We ran HISS on ordered PtSe$_{0.5}$S$_{0.5}$ [Fmmm, #69] and found that its energy of mixing ΔE$_{mix}$ (reference states: PtS and PtSe, both in space group P42/mmc) is 24.98 meV atom⁻¹.
When chalcopyrite AgInTe$_{2}$ (uniaxial strain ∥ [110]: +1.5%) is calculated with HSE, the lowest ω$_{opt}$(Γ) (< 0 if imaginary) is 32.18 cm-1.
We ran r²SCAN on Ta$_{3}$Cu [P4/mmm, #123] and found that its density of states within about 0.2 eV of the Fermi energy is 0.891 states/eV per atom and its average band velocity magnitude at E$_{F}$ is 3.646 10⁵ m/s.
When Y$_{2}$Ni$_{2}$GeSi [P-6m2, #187] is calculated with r²SCAN (remark: doubtful: it relaxed to a cell whose proportions differ from the given one's by over 8%; without LO-TO splitting), the maximum zone-center phonon frequency (no LO-TO splitting) is 343 cm-1.
We ran r²SCAN on Na2Cd2F4BrCl [I4mm] and found that its calculated minimum direct energy gap is 3.481 eV.
We ran r²SCAN on Ti$_{4}$Al$_{3}$ [P6/mmm, #191] (+3% [1-100]/[0001] shear strain) and found that its lowest ω$_{opt}$(Γ) (< 0 if imaginary) is 165.6 cm-1.
We ran RS-DDH+SOC on ordered In$_{0.5}$Ga$_{0.5}$S [R3m, #160] and found that its calculated minimum direct energy gap is 2.137 eV.
We ran r²SCAN on InSbTe2 [P4/mmm] (remark: doubtful) and found that its formation enthalpy is -0.19 eV per atom.
We ran HSE on NaTlS$_{2}$ [R3m, #160] and found that its calculated E$_{g}$ is 1.54 eV.
When Sc$_{3}$Co$_{6}$In$_{2}$Ga [C2/m, #12] is calculated with r²SCAN (remark: without LO-TO splitting), the maximum zone-center phonon frequency (no LO-TO splitting) is 284 cm-1.
When GaAl$_{2}$N$_{3}$ [P6$_{3}$mc, #186] (biaxial ε$_{∥}$ = +0.5%, (0001) plane) is calculated with GGA-PBEsol (remark: without LO-TO splitting), the maximum zone-center phonon frequency (no LO-TO splitting) is 833 cm-1.
When CrPt$_{2}$Ni [P4/mmm, #123] is calculated with r²SCAN, the density of states within about 0.4 eV of the Fermi energy is 0.937 states/eV per atom, the electron spin polarization in an energy window around E$_{F}$ is 25.22 % and the largest single-site spin moment (m$_{max}$) is 3.061 μ_B.
When ordered In$_{0.2}$Ga$_{0.8}$P [R3m, #160] is calculated with GFN1-xTB (tight binding), the C$_{44}$ is 32.92 GPa, the ν$_{VRH}$ is 0.276, the theoretical Vickers hardness (H$_{v}$, empirical model) is 5.612 GPa, the polycrystalline longitudinal sound velocity is 5.509 km s⁻¹, the transverse sound velocity v$_{t}$ of the polycrystalline aggregate is 3.063 km s⁻¹ and the Debye temperature Θ$_{D}$ from the average sound velocity is 357.1 K.
We ran MACE-MPA-0 (machine-learned potential) on MoTa₂CN₂ [Pm, No. 6] (remark: doubtful: it relaxed to a cell whose proportions differ from the given one's by over 8%) and found that its volume is 11.2 Å³/atom.
We ran PET-OMat-S+D3(BJ) (machine-learned potential) on AlSe$_{2}$ [P-1, #2] and found that its maximum phonon frequency at Γ (simulation cell) is 446.2 cm-1.
We ran PET-MAD-S 1.6 (machine-learned potential) on K$_{6}$Au$_{2}$IBr$_{3}$ [C2, #5] and found that its formation enthalpy is -1.42 eV per atom.
When Mg$_{2}$AuAlTe$_{4}$ [I-42m, #121] is calculated with PET-OMAD-S (machine-learned potential), the G$_{Hill}$ is 13.70 GPa, the VRH-averaged elastic modulus E is 37.18 GPa, the C$_{11}$ is 54.74 GPa, the C$_{12}$ is 38.10 GPa, the C$_{13}$ is 37.48 GPa and the C$_{33}$ is 55.11 GPa.
We ran GGA-PBEsol on Al$_{2}$CO [I-42d, #122] (uniaxial strain ∥ [100]: +1%) and found that its volume is 11.2 Å³/atom.
We ran r²SCAN on Sr$_{2}$LuPO$_{6}$ [Fm-3m, #225] (remark: without LO-TO splitting) and found that its maximum zone-center phonon frequency (no LO-TO splitting) is 845 cm-1.
When MgLu$_{2}$HfO$_{6}$ [R-3, #148] is calculated with PET-OMAD-S (machine-learned potential), the volume is 12.6 Å³/atom.
We ran mBEEF on MgCd2HgS2Se2 [Pm] and found that its volume is 26.7 Å³/atom.
We ran GGA-PBEsol on ordered Ga$_{0.5}$Al$_{0.5}$N [P3m1, #156] and found that its E − E(R3m) is -10.60 meV atom⁻¹.
We ran DD-r²SCANH on Mg2CdZn3O6 [P3m1] (+0.8% biaxial strain in the (10-10) plane) and found that its calculated minimum direct energy gap is 3.901 eV.
We ran r²SCAN on CuV$_{2}$O$_{6}$ [P-1, #2] (+1% strain along [001], no Poisson relaxation) (remark: without LO-TO splitting) and found that its maximum zone-center phonon frequency (no LO-TO splitting) is 961 cm-1.